Computed values

parallel bilayer of Bi2Se3 with its upper layer shifted 7/12 of the cell's long diagonal from AbCaB BcAbC stacking, sites lettered from the bottom, anions in capitals, AbCaB CaBcA is at 1/3 | r2SCAN+rVV10 (remark: not checked against measurements) | energy relative to AbCaB CaBcA stacking: 29.53 meV per unit cell | distance from the top atomic plane of the lower layer to the bottom atomic plane of the upper layer: 3.062 angstrom
a parallel bilayer of Sb2Te3 in AbCaB AbCaB stacking, sites lettered from the bottom, anions in capitals | r2SCAN+rVV10 (remark: not checked against measurements) | energy relative to AbCaB CaBcA stacking: 24.24 meV per unit cell